DFT results

We ran r²SCAN on a missing oxygen atom near the interface of o-Hf0.5Zr0.5O2(100) on a-Al2O3 (2.3 Å into the amorphous Al2O3 from interface 1, total charge 0, reaction: the O vacancy + H2 → 2 H on its cations) (remark: one path at one site in one model; not checked against measurements) and found that its forward barrier is 0.82 eV, its reverse barrier is 2.09 eV and its reaction energy (final less initial state) is -1.26 eV.

We ran HISS on an N dangling bond (backed by three Ga) near the interface of Al2SiO5 on GaN(0001) (1.1 Å into the GaN from interface 2, the N face, (000-1), of GaN against Al2SiO5, total charge +1, reaction: among the atoms of N-H + H on an anion, a step that breaks N-H and O-H and forms N-H and O-H) (remark: one path at one site in one model; a more direct path may be much lower; more than one step, with one saddle converged; the reactants have a lower arrangement; not checked against measurements) and found that its forward barrier is 1.92 eV.

When a regular Hf-O bond near the interface of orthorhombic HfO2(100) on amorphous SiO2 (0.6 Å into the orthorhombic HfO2 from interface 1, total charge 0, reaction: Hf-O + H2O → Hf-OH + H-O) is calculated with r²SCAN (remark: one path at one site in one model; a route with other bond changes is lower; not checked against measurements), the forward barrier is 1.03 eV and the reverse barrier is 0.76 eV.

When a •C≡Si_3 centre near the polar-face 4H-SiC/SiO2 interface (0.8 Å into the 4H-SiC from interface 2, the C face, (000-1), of 4H-SiC against SiO2, total charge 0, reaction: C-H → bare C + H in a nearby bond) is calculated with r²SCAN (remark: one path at one site in one model; the same calculation in HSE06 missed its lab check), the forward barrier is 3.67 eV, the reverse barrier is 0.19 eV and the reaction energy (final less initial state) is 3.48 eV.

We ran HISS on a regular arsenic-arsenic bond near the interface of Al2O3 with the arsenic-terminated (001) face of GaAs (1.5 Å into the GaAs from interface 2, the lower As-terminated (001) face of GaAs against Al2O3, total charge 0, reaction: As-As + H2O → As-OH + H-As) (remark: one path at one site in one model; the molecule starts bonded to another atom; may include a change elsewhere in the stack; not checked against measurements) and found that its forward barrier is 2.87 eV and its reaction energy (final less initial state) is 1.20 eV.

We ran r²SCAN+rVV10 on a regular Hf-O bond near the interface of HfO2-covered InAs(001) (In-terminated) (3.2 Å into the amorphous HfO2 from interface 1, the upper cation-terminated (001) face of InAs against HfO2, total charge 0, reaction: among the atoms of Hf-O + H2, a step that breaks In-O, In-O, O-Hf, O-Hf, Hf-O and H-H and forms In-O, In-H, O-Hf, O-H, O-Hf, Hf-O and Hf-O) (remark: one path at one site in one model; a more direct path may be much lower; not checked against measurements) and found that its forward barrier is 0.81 eV and its reverse barrier is 0.49 eV.

We ran RPBE on a near-interface N-Si2 dangling bond in the Si3N4/Si(001) system (3.0 Å into the amorphous Si3N4 from interface 1, total charge 0, reaction: N-H → bare N + H on a nearby anion) (remark: one path at one site in one model; not checked against measurements) and found that its forward barrier is 1.85 eV, its reverse barrier is 1.03 eV and its reaction energy (final less initial state) is 0.82 eV.

When a threefold-coordinated Si atom with one dangling bond and three Si neighbours, near the interface between Al2O3 and Si(001) (0.5 Å into the Si from interface 2, the lower (001) face of Si against Al2O3, total charge -1, reaction: Si-H + H in a bond of the channel → bare Si + H2) is calculated with HSE06 (remark: one path at one site in one model; the bonds that change differ from those named; this method missed its lab check), the forward barrier is 1.12 eV, the reverse barrier is 1.02 eV and the reaction energy (final less initial state) is 0.11 eV.

When a regular Ge–Ge linkage near the (001) Ge/GeO2 interface (model #2) (0.0 Å into the Ge from interface 1, total charge 0, reaction: Ge-Ge + H2 → Ge-H + H-Ge) is calculated with RPBE (remark: one path at one site in one model; not checked against measurements), the forward barrier is 1.98 eV, the reverse barrier is 1.43 eV and the reaction energy (final less initial state) is 0.55 eV.

We ran HISS on near-interface trivalent germanium (two Ge back bonds, one O back bond), HfO2 on Ge(001) (0.4 Å into the Ge from interface 2, the lower (001) face of Ge against HfO2, total charge 0, reaction: Ge-H → bare Ge + H in a nearby bond) (remark: one path at one site in one model; more than one step, with one saddle converged; not checked against measurements) and found that its forward barrier is 1.95 eV and its reverse barrier is 0.54 eV.

We ran RPBE on V_O near the a-ZrO2/a-Al2O3 interface (0.6 Å into the amorphous ZrO2 from interface 1, total charge 0, reaction: the O vacancy + H2 → 2 H on its cations) (remark: one path at one site in one model; the H2 is bound to the site; an end point may not be fully relaxed; the start is hardly a minimum; the climb out of an intermediate well exceeds this barrier; more than one step, with one saddle converged; not checked against measurements) and found that its forward barrier is 0.03 eV.

When a Ga dangling bond (backed by three N) near the interface of SiO2 on the polar faces of Al0.25Ga0.75N (0.6 Å into the Al0.25Ga0.75N from interface 1, the metal face, (0001), of Al0.25Ga0.75N against SiO2, total charge 0, reaction: among the atoms of Ga• + HF, a step that breaks F-H and forms Al-F and O-H) is calculated with r²SCAN (remark: one path at one site in one model; a more direct path may be much lower; an end point may not be fully relaxed; a doubtful saddle; no saddle lies above both ends; the climb out of an intermediate well exceeds this barrier; more than one step, with one saddle converged; not checked against measurements), the forward barrier is 0.00 eV.